Relaxed structures from a DFT study of B on Ge's site in GeO2 (P3121)

They can include metastable forms, forms that only their symmetry keeps from distorting, and reference structures, such as a clean host or a free molecule. Many lattices were held, and may come from another functional. Learned potentials proposed many of the starting structures, and made any amorphous part.

A supercell with the defect (1 B, 23 Ge and 48 O atoms, charge -1), relaxed in r2SCAN:
72
Lattice="0 -8.6383 -5.6746 0 8.6383 -5.6746 9.9746 0 5.6746" pbc="T T T"
Ge 2.162 0.031 -9.514
O 1.173 -1.302 -8.954
O 3.149 0.459 -8.125
O 0.761 -3.934 -8.028
Ge 1.347 -2.366 -7.568
Ge 3.84 1.968 -7.58
O 3.019 -2.586 -7.093
O 0.504 1.741 -7.082
O 5.484 1.677 -7.1
O 0.546 -1.68 -6.163
O 5.541 -1.742 -6.204
O 2.99 2.637 -6.198
O 0.569 6.812 -6.123
Ge 1.152 -6.286 -5.84
Ge 6.507 2.347 -5.831
Ge 3.883 -1.951 -5.712
Ge 1.346 2.361 -5.671
O 0.729 -4.712 -5.181
O 3.259 -0.406 -5.192
O 5.841 3.878 -5.242
O 8.326 -0.504 -5.098
O 0.686 3.853 -5.073
O 1.1 -7.359 -4.425
O 6.305 1.312 -4.409
O 3.72 -2.977 -4.299
O 1.213 1.248 -4.332
O 3.787 5.59 -4.325
O 8.672 -3.142 -4.214
Ge 4.846 4.274 -3.859
Ge 4.752 -4.284 -3.775
Ge 2.248 -0.041 -3.805
Ge 7.271 0 -3.809
O 3.704 -5.58 -3.271
O 1.221 -1.348 -3.263
O 6.2 -1.278 -3.278
O 3.782 2.993 -3.324
O 8.664 3.03 -3.291
O 5.821 4.739 -2.476
O 0.756 -3.958 -2.408
O 5.771 -3.881 -2.406
O 3.248 0.379 -2.433
O 8.194 0.427 -2.377
B 8.818 -6.656 -1.893
Ge 1.38 -2.416 -1.882
Ge 6.378 -2.325 -1.885
Ge 3.813 1.951 -1.914
Ge 8.822 1.981 -1.896
Ge 6.436 6.277 -1.91
O 0.264 1.804 -1.531
O 3.047 -2.629 -1.401
O 5.455 1.723 -1.359
O 8.024 -2.493 -1.338
O 8.053 5.96 -1.327
O 8.118 -6.072 -0.714
O 2.848 2.574 -0.607
O 5.514 -1.669 -0.512
O 7.974 2.643 -0.515
Ge 3.869 -1.95 -0.006
Ge 6.33 2.375 0.012
Ge 8.867 -1.852 0.066
Ge 8.895 6.562 0.091
O 3.207 -0.42 0.499
O 5.7 3.936 0.488
O 8.34 -0.29 0.628
O 8.709 -2.964 1.416
O 6.202 1.32 1.39
Ge 9.721 -4.314 1.871
Ge 7.37 0.176 2.042
Ge 9.665 4.152 2.037
O 6.37 -1.217 2.456
O 8.674 2.861 2.587
O 8.258 0.664 3.431

A supercell with the defect (1 B, 23 Ge and 48 O atoms, charge -1), relaxed in HSE06:
72
Lattice="0 -8.6383 -5.6746 0 8.6383 -5.6746 9.9746 0 5.6746" pbc="T T T"
Ge 2.166 0.026 -9.514
O 1.191 -1.295 -8.937
O 3.144 0.481 -8.143
O 0.752 -3.916 -8.044
Ge 1.34 -2.365 -7.569
Ge 3.831 1.973 -7.578
O 2.996 -2.584 -7.079
O 0.48 1.746 -7.065
O 5.46 1.69 -7.084
O 5.516 -1.755 -6.225
O 0.523 -1.696 -6.18
O 2.964 2.62 -6.211
O 0.544 6.791 -6.138
Ge 1.145 -6.302 -5.842
Ge 6.501 2.34 -5.835
Ge 3.875 -1.966 -5.714
Ge 1.337 2.346 -5.669
O 0.726 -4.745 -5.169
O 3.257 -0.439 -5.176
O 5.842 3.853 -5.225
O 8.323 -0.535 -5.087
O 0.685 3.822 -5.055
O 1.114 -7.382 -4.446
O 6.325 1.295 -4.432
O 3.737 -3.001 -4.321
O 1.229 1.227 -4.35
O 3.805 5.571 -4.342
O 8.686 -3.161 -4.231
Ge 4.856 4.27 -3.858
Ge 4.761 -4.289 -3.773
Ge 2.256 -0.046 -3.805
Ge 7.278 -0.005 -3.816
O 3.722 -5.569 -3.251
O 6.214 -1.266 -3.266
O 3.802 3.004 -3.306
O 8.682 3.039 -3.275
O 1.24 -1.338 -3.243
O 3.253 0.4 -2.453
O 5.821 4.758 -2.491
O 0.757 -3.939 -2.429
O 5.766 -3.856 -2.419
O 8.197 0.444 -2.402
B 8.81 -6.653 -1.896
Ge 1.373 -2.415 -1.881
Ge 6.367 -2.315 -1.886
Ge 3.808 1.957 -1.915
Ge 8.815 1.982 -1.9
Ge 6.43 6.279 -1.91
O 0.246 1.801 -1.516
O 3.023 -2.625 -1.383
O 7.996 -2.478 -1.322
O 5.43 1.731 -1.336
O 8.028 5.96 -1.311
O 8.095 -6.075 -0.731
O 2.824 2.562 -0.629
O 5.486 -1.676 -0.531
O 7.951 2.623 -0.535
Ge 3.861 -1.964 -0.004
Ge 6.327 2.361 0.015
Ge 8.861 -1.863 0.064
Ge 8.887 6.546 0.088
O 3.205 -0.45 0.518
O 5.71 3.907 0.513
O 8.346 -0.317 0.646
O 8.727 -2.982 1.394
O 6.222 1.298 1.373
Ge 9.729 -4.32 1.867
Ge 7.379 0.169 2.04
Ge 9.669 4.149 2.037
O 6.389 -1.214 2.471
O 8.684 2.871 2.595
O 8.255 0.675 3.414

A supercell with the defect (1 B, 23 Ge and 48 O atoms, charge -1), relaxed in PBEsol:
72
Lattice="0 -8.6383 -5.6746 0 8.6383 -5.6746 9.9746 0 5.6746" pbc="T T T"
Ge 2.163 0.034 -9.513
O 1.165 -1.304 -8.962
O 3.148 0.452 -8.114
O 0.767 -3.942 -8.019
Ge 1.348 -2.363 -7.567
Ge 3.839 1.972 -7.579
O 3.029 -2.59 -7.103
O 0.512 1.733 -7.092
O 5.49 1.673 -7.109
O 0.554 -1.674 -6.153
O 5.551 -1.73 -6.195
O 2.997 2.648 -6.188
O 0.578 6.821 -6.111
Ge 1.152 -6.285 -5.84
Ge 6.509 2.347 -5.831
Ge 3.885 -1.95 -5.712
Ge 1.345 2.36 -5.671
O 0.736 -4.7 -5.186
O 3.26 -0.395 -5.201
O 5.848 3.89 -5.249
O 8.329 -0.492 -5.111
O 0.684 3.863 -5.084
O 1.088 -7.355 -4.416
O 6.295 1.317 -4.4
O 3.713 -2.972 -4.291
O 1.205 1.255 -4.32
O 3.782 5.595 -4.312
O 8.663 -3.137 -4.205
Ge 4.852 4.276 -3.856
Ge 4.755 -4.283 -3.775
Ge 2.251 -0.038 -3.805
Ge 7.271 0 -3.811
O 3.696 -5.582 -3.281
O 1.213 -1.348 -3.27
O 6.192 -1.283 -3.289
O 3.773 2.995 -3.332
O 8.657 3.027 -3.301
O 5.825 4.733 -2.462
O 0.756 -3.964 -2.396
O 5.772 -3.89 -2.395
O 3.251 0.375 -2.423
O 8.192 0.418 -2.368
B 8.818 -6.652 -1.893
Ge 1.379 -2.412 -1.88
Ge 6.376 -2.323 -1.884
Ge 3.814 1.958 -1.913
Ge 8.822 1.981 -1.897
Ge 6.438 6.283 -1.911
O 0.27 1.805 -1.54
O 3.054 -2.633 -1.408
O 5.465 1.725 -1.371
O 8.032 -2.497 -1.347
O 8.064 5.959 -1.337
O 8.127 -6.068 -0.708
O 2.856 2.582 -0.594
O 5.521 -1.66 -0.503
O 7.986 2.651 -0.506
Ge 3.869 -1.95 -0.003
Ge 6.333 2.377 0.011
Ge 8.867 -1.852 0.066
Ge 8.896 6.562 0.092
O 3.211 -0.408 0.492
O 5.705 3.948 0.48
O 8.345 -0.279 0.618
O 8.699 -2.96 1.425
O 6.192 1.322 1.393
Ge 9.724 -4.312 1.872
Ge 7.373 0.18 2.04
Ge 9.667 4.153 2.038
O 6.363 -1.218 2.442
O 8.668 2.859 2.582
O 8.257 0.663 3.438

A supercell with the defect (1 B, 23 Ge and 48 O atoms, charge -1), relaxed in RPBE:
72
Lattice="0 -8.6383 -5.6746 0 8.6383 -5.6746 9.9746 0 5.6746" pbc="T T T"
Ge 2.16 0.041 -9.508
O 1.144 -1.308 -8.974
O 3.161 0.422 -8.091
O 0.785 -3.965 -8.015
Ge 1.362 -2.369 -7.569
Ge 3.85 1.965 -7.579
O 3.059 -2.597 -7.116
O 0.54 1.718 -7.103
O 5.515 1.657 -7.117
O 5.576 -1.699 -6.176
O 3.025 2.682 -6.181
O 0.577 -1.652 -6.145
O 0.598 6.856 -6.098
Ge 1.166 -6.269 -5.839
Ge 6.52 2.36 -5.824
Ge 3.893 -1.926 -5.709
Ge 1.359 2.384 -5.673
O 5.861 3.926 -5.257
O 0.75 -4.664 -5.194
O 3.271 -0.354 -5.203
O 8.327 -0.456 -5.117
O 0.692 3.905 -5.101
O 1.072 -7.336 -4.395
O 6.261 1.334 -4.379
O 3.68 -2.96 -4.283
O 1.184 1.281 -4.307
O 3.754 5.611 -4.296
O 8.632 -3.126 -4.197
Ge 4.841 4.283 -3.855
Ge 4.735 -4.284 -3.783
Ge 2.236 -0.026 -3.799
Ge 7.251 0.005 -3.802
O 3.667 -5.599 -3.302
O 1.18 -1.343 -3.277
O 6.158 -1.288 -3.291
O 3.746 2.99 -3.348
O 8.636 3.019 -3.312
O 0.765 -3.983 -2.382
O 5.774 -3.922 -2.392
O 3.249 0.355 -2.4
O 5.825 4.711 -2.443
O 8.197 0.394 -2.348
B 8.832 -6.668 -1.889
Ge 1.385 -2.411 -1.876
Ge 6.383 -2.341 -1.884
Ge 3.825 1.954 -1.911
Ge 8.833 1.974 -1.895
Ge 6.441 6.282 -1.91
O 0.296 1.783 -1.547
O 3.077 -2.637 -1.415
O 8.057 -2.528 -1.363
O 5.497 1.709 -1.393
O 8.086 5.96 -1.354
O 8.156 -6.066 -0.691
O 2.889 2.612 -0.576
O 5.553 -1.647 -0.483
O 8.013 2.676 -0.491
Ge 3.882 -1.929 0.002
Ge 6.342 2.392 0.006
Ge 8.872 -1.843 0.062
Ge 8.9 6.584 0.095
O 3.233 -0.365 0.487
O 5.703 3.978 0.458
O 8.345 -0.252 0.601
O 8.672 -2.952 1.433
O 6.164 1.337 1.401
Ge 9.716 -4.308 1.874
Ge 7.361 0.183 2.041
Ge 9.658 4.158 2.035
O 6.325 -1.219 2.428
O 8.657 2.847 2.577
O 8.27 0.636 3.449
